First-principles data

| Crystal | Symmetry | Case | Theory | Result |
|---|---|---|---|---|
| rhombohedral SrSb2HfO6 | R3 | - | r2SCAN | lowest zone-center optical phonon frequency (negative if imaginary) 53.13 cm⁻¹ |
| K2ScSbTe3S | Pm | +1.2% uniaxial strain along [001] | r2SCAN | strain energy 0.583 meV atom⁻¹; σ (uniaxial, tension positive) 0.486 GPa |